* Pa2Cs2S5 in Cmce: r²SCAN+rVV10 calculated lowest direct bandgap 0.26 eV, calculated band gap including spin-orbit coupling 0.10 eV
* RuCu2O5 in C2/m: r²SCAN+U calculated lowest direct bandgap 0.57 eV